Calculated properties

tetragonal Al1 Na1 Te2 (space group #140) was studied in Boltzmann equation in r2SCAN+rVV10, where its share of the lattice thermal conductivity that is tunnelling between modes at 300 K by the Boltzmann equation in r2SCAN equals 13.79 %, its ratio of the best direction's lattice thermal conductivity to the worst's at 300 K by the Boltzmann equation in r2SCAN equals 3.78, its lattice thermal conductivity in its worst direction at 300 K by the Boltzmann equation in r2SCAN equals 0.53 W/(m K), its mean width of the phonons, as a share of their frequency, at 300 K by the Boltzmann equation in r2SCAN equals 6.74 % and its mean lattice thermal conductivity in r2SCAN with dispersion forces at 300 K equals 1.03 W/(m K).
Within r2SCAN, orthorhombic Cu1 Pd1 Sr1 (space group #62) is found to have a volume of 21.2 Å³ per atom.
tetragonal Sb1 Te1 Th1 (space group #129) was studied in r2SCAN+rVV10, where its energy of formation equals -1.23 eV per atom.
YAlO₃ perovskite was studied in HSE06, where its calculated least direct gap equals 7.36 eV.
hexagonal Ag7 Sn1 (space group #187) (wavelength: 633, thickness: 10) was studied in PBEsol, from the optical spectrum, where its plasma energy of the free electrons equals 6.14 eV.
cubic ordered Sr₀.₅Ca₀.₅Al₂ (space group #216) was studied in r2SCAN, where its spin polarisation of the current, negative for the minority spin equals 0.00 %, its lowest plasma frequency of any direction equals 5.62 eV, its highest plasma frequency of any direction equals 5.62 eV, its resistivity times mean free path equals 12.7 10⁻¹⁶ Ω m², its resistivity times mean free path, along the best axis equals 12.7 10⁻¹⁶ Ω m² and its resistivity times mean free path, along the worst axis equals 12.7 10⁻¹⁶ Ω m².
Within r2SCAN+U, monoclinic Bi2 Mn1 Ni1 O6 (space group #15) is found to have a shear modulus of 71 GPa and a Young's modulus of 182 GPa.
Within phonons alone in r2SCAN, at 300 K, orthorhombic Cu1 Nb1 (space group #63) is found to have a mean free path of electrons at 300 K in r2SCAN, with any correction for spin-orbit coupling of 3.6 nm and a phonon-limited resistivity at 300 K in r2SCAN, with any correction for spin-orbit coupling of 27.83 μΩ cm.
hexagonal C3 Nb4 Si1 (space group #194) was studied in isotropic Eliashberg theory in r2SCAN, where its superconducting temperature by isotropic Eliashberg theory equals 10.7 K.
Within r2SCAN, SrZrGeO5 (space group C2/c) is found to have an energy of formation of -2.98 eV per atom.
Within r2SCAN with independent particles and G0W0's gap, Ga4GeSb2Se (space group I-42m) is found to have a spread of the onset of absorption between polarisations of 0.04 eV, an electronic permittivity by independent particles of 13.43, a limiting solar efficiency of a film 30 nm thick of 6.6 % and an absorption coefficient at 589 nm of 27.67 per μm.
Within r2SCAN, hexagonal La2 Mg6 Sn3 (space group #189) is found to have a shear modulus of 35 GPa and a Young's modulus of 84 GPa.